Calculated properties

At the r²SCAN+D4 level, Al2PAs (R3m) shows a calculated direct band gap of 2.616 eV.

According to PBE+D3(BJ), a neutral tungsten-on-molybdenum antisite (site 2 of 2) in NbWMo₂S₈ (Pmm2, No. 25) (24-atom cell) has a D(E) averaged from about 0.4 eV below to about 0.4 eV above EF of 0.233 states/eV per atom.

According to hybrid DFT (HSE06), a neutral native silicon interstitial in Mg₂Si (Fm-3m, No. 225) (24-atom cell) (remark: doubtful) has a net magnetic moment of the simulation cell (spin only) of 0.244 μ_B and a largest single-site spin moment (m_max) of 0.005 μ_B.

At the BLYP level, nitrogen at the carbon position (site 2 of 4) in NbSi₃C₄ (P3m1, No. 156) (1 in 16) (remark: doubtful: it includes the strain energy of another functional's geometry) shows a substitution energy E_sub of -1.59 eV.

At the DFT-PBEsol level, a neutral lithium vacancy (11-fold site) in Li₂Sr₂CTe (Pmn2₁, No. 31) (24-atom cell, from the pure elements) shows an E_f of 1.18 eV.

According to DFT-PBE, Pb₃Sn₃S₃TeSe₂ (Cm, No. 8) has an energy relative to the composition-weighted average of PbSnSSe and PbSnSTe in their R3m forms of 5.325 meV per atom.

At the hybrid DFT (HSE06) level, the (10-10) face of MgZnSe₂ (P6₃mc, No. 186) (10.8 Å film) shows a calculated direct band gap of 2.390 eV.

At the PET-MAD-S 1.6 (machine-learned potential) level, a neutral silicon-on-germanium antisite (next to 2 Ge and 2 Si) in Ge₅Si (Imm2, No. 44) (under -0.75% of biaxial strain in the (001) plane, 54-atom cell, Ge-rich) shows an E_f of -0.03 eV.

At the DFT-PBE level, Cd substituting for V in VAl3O6 (R3) (1 in 4) shows a substitution energy E_sub of 2.77 eV.

At the WC level, a neutral germanium-on-silicon antisite in Ru₄Ge₃Si (R3, No. 146) (32-atom cell, from the pure elements) (remark: doubtful: it includes the strain energy of another functional's geometry) shows an E_f of 0.67 eV.

At the r²SCAN+rVV10 level, the (110) face of C (Fd-3m, No. 227) (3.8 Å film, hydrogen-capped) shows an electron affinity (EA) of 0.79 eV.

At the PET-OMat-S (machine-learned potential) level, Sn₃SiC₄ (P3m1, No. 156) shows a ΔHf of 0.77 eV atom⁻¹.

Experimentally, GaSe (phase not stated) has an ionisation energy of 5.4 eV. At the PBE+D3(BJ) level, a 2D sheet of 3R-GaSe (4 layers) (remark: doubtful) shows a valence band maximum below the vacuum level of 5.17 eV.

At the DFT-PBE level, Ta₂NbAlCN₃ (Pmm2, No. 25) shows a D(E) averaged from about 0.4 eV below to about 0.4 eV above EF of 0.297 states/eV per atom.

According to DFT-PBEsol, HfZr₂TiN₄ (R3m, No. 160) has a unit cell dimension a of 3.155 Å and a lattice parameter c of 30.85 Å.

At the SevenNet-0 (machine-learned potential) level, aluminum at the scandium position (site 1 of 2) in Sc₃In₂N₅ (Immm, No. 71) (1 in 9) shows a substitution energy E_sub of 2.28 eV.

At the DFT-PBE level, Hf substituting for Sn in a sheet of TiSn2S6 (1 in 6) shows a unit cell dimension a of 3.611 Å, a unit-cell parameter b of 18.91 Å, an average distance from the impurity site to the 6 nearest atoms of 2.561 Å and a per-atom area change ΔA/A0 of -0.259 %.

At the DFT-PBEsol level, the (100) face of Ga₅P₄Sb (Imm2, No. 44) (4.0 Å film) shows an electron affinity (EA) of 3.62 eV.

In the lab, bulk Sb2Te3 (rhombohedral, R-3m) shows a band gap of 0.3 eV. At the DFT (LDA) level, a 2D sheet of Sb₂Te₃ (R-3m, No. 166) (2 layers) shows a calculated band gap of 0.34 eV.

According to HSEsol, a neutral sulfur-on-molybdenum antisite in WMoSSe₃ (P3m1, No. 156) (24-atom cell) (remark: doubtful) has a net magnetic moment of the simulation cell (spin only) of 0.500 μ_B and a largest single-site spin moment (m_max) of 0.122 μ_B.

According to DFT-PBE, the (110) face of fluorite-type PtAl₂ (Fm-3m, No. 225) (8.4 Å film) has an electron work function of 4.47 eV.

According to DFT-PBE, a neutral Ni-on-Co antisite (site 1 of 2) in Co3NiSi8 (I4/mmm) (24-atom cell) has an average outward relaxation of the first-neighbor shell around the defect of 0.024 Å and a maximum change in position of a host atom of 0.026 Å.

According to DFT-PBEsol, phosphorus at the arsenic position in Nb₆AlAs (Pm-3, No. 200) (1 in 4) has a D(E) averaged from about 0.4 eV below to about 0.4 eV above EF of 0.967 states/eV per atom.

At the DFT-PBE level, a neutral native sodium interstitial in KNa₄Cl₅ (C2/m, No. 12) (30-atom cell) (remark: doubtful: it relaxed to a cell whose proportions differ from the given one's by over 8%) shows a net magnetic moment of the simulation cell (spin only) of 0.556 μ_B and a largest single-site spin moment (m_max) of 0.017 μ_B.